Calculated properties

We ran TASK on ZrSnS4 (C2/m) (remark: doubtful: differences from other cells or methods may come from unequal k-meshes, smearings or other settings) and found that its direction-averaged hole mass mh (harmonic mean) is 0.910 mₑ.

We ran HSE06 on a neutral Ca antisite on the Sr site (Ca_Sr) (site 3 of 5) in Sr₁₄CaMg (P4/mmm) (32-atom cell, from the pure elements) (remark: doubtful: it includes the strain energy of another functional's geometry) and found that its formation energy E_f is 0.0 eV.

When Ca₃Cu₄Ga₄ (I4̄3m) is calculated with PBEsol, the ν_VRH is 0.318, the aggregate compressional wave velocity VP is 4.633 km s⁻¹, the isotropic aggregate VS is 2.392 km s⁻¹ and the θD from elastic constants is 300.8 K.

When the LaCoBN (100) surface (P4/nmm) (16.6 Å film) is calculated with LDA, the E_vac − EF is 3.3 eV.

When a neutral Ga antisite on the Al site (Ga_Al) (site 4 of 4) in Ga₄Al₄N₇P (Cm) (32-atom cell) is calculated with r2SCAN0, the calculated width of the largest electronic gap close to EF is 1.833 eV and the calculated gap between the highest occupied and lowest unoccupied levels is 1.833 eV.

We ran r2SCAN on Ag replacing Pt (Ag_Pt) (next to 2 Fe, 7 Pd and 3 Pt) in Fe₂Pt₅Pd₅ (C2/m) (1 in 15) and found that its mean density of states in a window of roughly ±0.4 eV centred on EF is 0.760 states/eV per atom, its spin polarization P close to the Fermi level is -19.64 %, its total spin magnetic moment of the cell is 29.96 μ_B and its highest spin moment of any atom is 3.571 μ_B.

We ran PET-OMAD-S (machine-learned potential) on Y₆Rh₂AlIn₅Ge₄ (Amm2) and found that its arithmetic mean of the Voigt and Reuss shear moduli is 49.23 GPa, its Young's modulus E in the Hill approximation is 123.4 GPa, its highest zone-center phonon frequency of the computed cell is 264.9 cm^-1, its formation energy referenced to the P6̄2m phases of Y₃RhAl₃Ge₂ and Y₃RhIn₃Ge₂ is 1.208 meV/atom, its ν_VRH is 0.254 and its aggregate compressional wave velocity VP is 4.565 km s⁻¹.

When the Ba₃Mg₄La (110) surface (P4/mmm) (5.9 Å film) is calculated with HSEsol (remark: doubtful: it includes the strain energy of another functional's geometry), the surface energy γ is 0.5 J/m2.

We ran HSE06 on F replacing N (F_N) (next to 4 Hf and 2 Zr) in Hf₃ZrN₂ (C2/m) (1 in 12) and found that its energy of substitution is 0.3 eV.

We ran HSE06 on a neutral H interstitial defect (Hᵢ) in BaSrZn₂ (P4/mmm) (32-atom cell) and found that its mean density of states in a window of roughly ±0.4 eV centred on EF is 0.631 states/eV per atom.

We ran HSEsol on Sr₃Mg₂ (P4/mbm) and found that its mean density of states in a window of roughly ±0.4 eV centred on EF is 0.826 states/eV per atom.

When Cd₅S₂Se₃ (C2) is calculated with PBEsol, the calculated width of the largest electronic gap close to EF is 0.661 eV and the calculated gap between the highest occupied and lowest unoccupied levels is 0.661 eV.

We ran r2SCAN on Ti3Co2Li3 (P-62m) and found that its c lattice constant is 2.863 Å, its ρ is 4.021 g/cm^3, its mean distance to the closest neighbouring atom is 2.498 Å and its mean separation ⟨d⟩ between titanium and its 12 closest neighbors is 2.760 Å.

We ran MACE-MPA-0 (machine-learned potential) on Sn4Si3Ge5 (Cm) and found that its K0 is 59 GPa.

We ran WC on Hf substituting for Y in Mg5La2Y (C2/m) (1 in 4) and found that its mean density of states in a window of roughly ±0.4 eV centred on EF is 0.842 states/eV per atom.

When V₃Pd₄ (Cmmm) is calculated with SCAN+rVV10, the mean density of states in a window of roughly ±0.4 eV centred on EF is 0.850 states/eV per atom.

We ran PBEsol on ScInSi₂O₇ (C2) and found that its electron band mass is 0.52 mₑ.

When the Ca₂GeP₂ (100) surface (Cmc2₁) (7.6 Å film) is calculated with PBEsol, the CBM depth below vacuum is 2.7 eV.

When the La₂Ir₂Ni (100) surface (Immm) (8.5 Å film) is calculated with HSE06, the calculated electronic band gap is 0.0 eV.

When Zn substituting for Mg in MgPt2Ga (I4/mmm) (1 in 8) is calculated with r2SCAN+D3(BJ), the energy of substitution is 0.8 eV.

We ran PBEsol on Sc4PtPd2Zn (C2/m) and found that its mean density of states in a window of roughly ±0.4 eV centred on EF is 0.745 states/eV per atom.

We ran r2SCAN on Zr₄CN₂O (Cmmm) and found that its enthalpy of formation is -2.0 eV per atom.

When GdCuGa₃ (I4mm) is calculated with r2SCAN, the net magnetic moment μ is 1.4 μB/atom.

We ran HSE06 on a neutral Zr antisite on the Ru site (Zr_Ru) in ZrRu₂Sn (P4/mmm) (32-atom cell, from the pure elements) (remark: doubtful: it includes the strain energy of another functional's geometry) and found that its formation energy E_f is 2.7 eV.